DFT results

Q: What does r2SCAN, with a core hole give for BaY4Ga5 (Cmcm) (element: Y)?
A: The mean Y 3d5/2 binding energy with a core hole is 155.85 eV and the range of the Y 3d5/2 binding energies over the sites is 0.08 eV.